Ge4 S1 Se3 [Cm, no. 8] by vdW-DF (remark: doubtful: it includes the strain energy of another functional's geometry) => mixing energy relative to GeS and GeSe in the P3m1 structure 3.475 meV/atom
Ge8 S3 Se5 [Cm, no. 8] by SevenNet-l3i5 (machine-learned potential) (remark: doubtful: it includes the strain energy of another functional's geometry) => mixing energy relative to GeS and GeSe in the P3m1 structure 0.085 meV/atom